Simulation summary

baddeleyite (zirconia), substitutional Ir on the Zr site (Ir_Zr), charge +2, spin 3/2, about C1 symmetry, nucleus: Zr with 7 O at 2.04 to 2.25 Å, 3.23 Å from the atom with the most spin | HSE06 (remark: not checked against measurements) | e²qQ/h (⁹¹Zr): 21.4 MHz | EFG asymmetry parameter η: 0.68